Calculated properties

formula, symmetry, system, method, remark, result
W2TiMoS8, Pmm2, -, HSE06 hybrid DFT, -, D(E) averaged from about 0.4 eV below to about 0.4 eV above EF 0.163 states/eV per atom
NbWMo2, Fm-3m, "neutral point defect Mo(W), 32-atom supercell", HSE06 hybrid DFT, -, D(E) averaged from about 0.4 eV below to about 0.4 eV above EF 0.391 states/eV per atom
D019 Ti3In, P63/mmc, -, TM, -, D(E) averaged from about 0.4 eV below to about 0.4 eV above EF 1.229 states/eV per atom
Zr4S2Se5Te, P3m1, "point defect As(S) (site 1 of 2), 1-in-6 replacement", GGA-PBEsol, -, D(E) averaged from about 0.4 eV below to about 0.4 eV above EF 0.250 states/eV per atom
NbCrN, P4/nmm, "point defect Ta(Nb), 1-in-8 replacement", GGA-PBEsol, -, D(E) averaged from about 0.4 eV below to about 0.4 eV above EF 0.388 states/eV per atom
Hf2ZrCo2Si3, Cmcm, "neutral point defect V(Si) (next to 2 Co, 4 Hf and 3 Zr), 48-atom supercell", r2SCAN meta-GGA, -, D(E) averaged from about 0.4 eV below to about 0.4 eV above EF 0.694 states/eV per atom
Ca2Ag3AlSn4, C222, "point defect Pb(Sn) (site 3 of 3), 1-in-12 replacement", HISS, -, D(E) averaged from about 0.4 eV below to about 0.4 eV above EF 0.167 states/eV per atom
pentatungsten trisilicide, C2/c, "point defect Ag(W) (15-fold site), 1-in-20 replacement", GGA-PBEsol, -, D(E) averaged from about 0.4 eV below to about 0.4 eV above EF 0.554 states/eV per atom
Ti4C3O, Cmmm, -, r²SCAN+D3(BJ)-ATM, -, D(E) averaged from about 0.4 eV below to about 0.4 eV above EF 0.307 states/eV per atom
Ba2C2Cl, C2/c, -, vdW-DF-cx, "doubtful: the average over energy may be far from the value at the Fermi level itself, and can even change the other way", D(E) averaged from about 0.4 eV below to about 0.4 eV above EF 0.352 states/eV per atom
MoNiAl10, R-3, "Fe substituting for Ni, 1 in 4", r2SCAN meta-GGA, -, D(E) averaged from about 0.4 eV below to about 0.4 eV above EF 0.462 states/eV per atom
Sc3Ir2Sn, P4/mmm, -, HSE06 hybrid DFT, -, D(E) averaged from about 0.4 eV below to about 0.4 eV above EF 0.299 states/eV per atom
Ti6NO, P-31c, "neutral B interstitial, 64-atom cell", GGA-PBEsol, -, D(E) averaged from about 0.4 eV below to about 0.4 eV above EF 0.734 states/eV per atom
Ti4AuZnC2, P-6m2, -, HSE06 hybrid DFT, -, D(E) averaged from about 0.4 eV below to about 0.4 eV above EF 0.470 states/eV per atom
V2Co2Zn, P4/mbm, "neutral point defect Vac(Co), 30-atom supercell", GGA-PBEsol, -, D(E) averaged from about 0.4 eV below to about 0.4 eV above EF 0.875 states/eV per atom
Ta2NbWS8, Pmm2, -, MS-B86bl, -, D(E) averaged from about 0.4 eV below to about 0.4 eV above EF 0.514 states/eV per atom
TiMo2VS8, P3m1, -, DFT-LDA, -, D(E) averaged from about 0.4 eV below to about 0.4 eV above EF 0.293 states/eV per atom; DOS spin polarization near EF -7.85 %; maximum spin magnetic moment on a single atom 0.621 Bohr magnetons
CaPd2Sn, Pmmn, "neutral point defect V(Pd), 32-atom supercell", r²SCAN+SOC, -, D(E) averaged from about 0.4 eV below to about 0.4 eV above EF 0.410 states/eV per atom
CuCoCl3I, P1, -, DFT-LDA, -, D(E) averaged from about 0.4 eV below to about 0.4 eV above EF 0.796 states/eV per atom; DOS spin polarization near EF -30.84 %; maximum spin magnetic moment on a single atom 2.417 Bohr magnetons
BaPd2Au4, I4/mmm, -, optB88-vdW, "doubtful: the k-mesh, or the interpolation on it, may be too coarse", D(E) averaged from about 0.4 eV below to about 0.4 eV above EF 0.369 states/eV per atom
La2Pt6Zn, P-3m1, -, r²SCAN+rVV10, -, D(E) averaged from about 0.4 eV below to about 0.4 eV above EF 0.343 states/eV per atom
tungsten hemiboride, I4/mcm, "point defect Re(W), 1-in-16 replacement", r²SCAN+SOC, -, D(E) averaged from about 0.4 eV below to about 0.4 eV above EF 0.494 states/eV per atom
HfRh6Ge3P, P-6m2, -, r²SCAN+D3(BJ)+SOC, -, D(E) averaged from about 0.4 eV below to about 0.4 eV above EF 0.446 states/eV per atom
CrMn2Pt, P4/mmm, "neutral point defect O(i), 32-atom supercell", GGA-PBEsol, doubtful, D(E) averaged from about 0.4 eV below to about 0.4 eV above EF 0.866 states/eV per atom; DOS spin polarization near EF -19.93 %; total magnetic moment per cell 13.85 Bohr magnetons; maximum spin magnetic moment on a single atom 1.984 Bohr magnetons